Calculated properties

Pb3In2Cl8 (C2/m) / r2SCAN+rVV10 / mean Bader basin volume (Pb) 24.2 Å³ / mean Bader basin volume (In) 32.0 Å³ / mean Bader basin volume (Cl) 35.1 Å³
Ag7Au3Al (P3m1) / r2SCAN / electrons per atom (filled shells, Ag 4d) 9.9 / band centre from the Fermi level (filled shells, Ag 4d) -4.90 eV / electrons per atom (filled shells, Au 5d) 9.7 / band centre from the Fermi level (filled shells, Au 5d) -4.48 eV / electrons per atom (filled shells, Al 3p) 2.7 / band centre from the Fermi level (filled shells, Al 3p) -3.70 eV
Cs3AgO2 (Pnnm) / r2SCAN+rVV10 / elastic constant (C11) 26.6 GPa / elastic constant (C12) 23.6 GPa / elastic constant (C13) 18.9 GPa / elastic constant (C22) 36.9 GPa / elastic constant (C23) 21.1 GPa / elastic constant (C33) 37.8 GPa
La6In5Sb (Immm) / r2SCAN / calculated band gap with spin-orbit coupling 0.00 eV
Na2BaNiH8 (P-3m1) / r2SCAN / nearest neighbours (Ni–H) 1.49 Å / nearest neighbours (Na–H) 2.16 Å / nearest neighbours (Ba–H) 2.84 Å
Pr2Zn3Ge6 (Cmcm) / r2SCAN / shear modulus 52.2 GPa / Young's modulus 129 GPa / Poisson ratio 0.23 / density 6.92 g/cm³ / hydrostatic bulk modulus 80.5 GPa / universal anisotropy index 0.06
Ag2CuGaF6 (P21/c) / r2SCAN / formation energy -1.85 eV/atom
C8H13Br2NO4 (P21) / r2SCAN+rVV10 / nearest neighbours (C–H) 1.08 Å / nearest neighbours (O–N) 1.22 Å / nearest neighbours (C–O) 1.40 Å / nearest neighbours (C–C) 1.51 Å / nearest neighbours (C–Br) 1.98 Å
Na2UO4 (Pccn) / r2SCAN / field gradient Vzz (Na) -1.19 ×10²¹ V/m² / field gradient's asymmetry (Na) 0.62 / quadrupole coupling size (Na) 2.98 MHz / highest NQR line (Na) 1.58 MHz / field gradient Vzz (U) 44.8 ×10²¹ V/m² / field gradient's asymmetry (U) 0.26
VCrPt6 (P4/mmm) / r2SCAN / formation energy -0.45 eV/atom
Sc6Al2N (Fm-3m) / r2SCAN / elastic constant (C11) 131 GPa / elastic constant (C12) 58.9 GPa / elastic constant (C44) 71.9 GPa
Tm(HCO2)3 (R3m) / r2SCAN (remark: 4f levels left out) / calculated least direct gap 4.49 eV
Fe3Ni4Zn (Pmmm) / r2SCAN / electrons per atom (filled shells, Fe 3d) 6.7 / band centre from the Fermi level (filled shells, Fe 3d) -3.19 eV / electrons per atom (filled shells, Ni 3d) 8.9 / band centre from the Fermi level (filled shells, Ni 3d) -2.27 eV / electrons per atom (filled shells, Zn 3d) 10 / band centre from the Fermi level (filled shells, Zn 3d) -7.48 eV
IrCdTlH6 (P312) / r2SCAN / distance to the next valence band 0.25 eV
La4Pd2Sn5 (C2/m) / r2SCAN / states at the Fermi level per eV per atom of its element (La 5d) 0.64 / states at the Fermi level per eV per atom of its element (La 4f) 0.078 / states at the Fermi level per eV per atom of its element (Pd 4d) 0.23 / states at the Fermi level per eV per atom of its element (Sn 5s) 0.032 / states at the Fermi level per eV per atom of its element (Sn 5p) 0.34
K(H2)(SH) (Pmc21) / r2SCAN+rVV10 / electrons per atom (filled shells, K 3p) 6.0 / band centre from the valence band top (filled shells, K 3p) -13.09 eV / electrons per atom (filled shells, H 1s) 0.9 / band centre from the valence band top (filled shells, H 1s) -6.01 eV / electrons per atom (filled shells, S 3p) 5.0 / band centre from the valence band top (filled shells, S 3p) -1.32 eV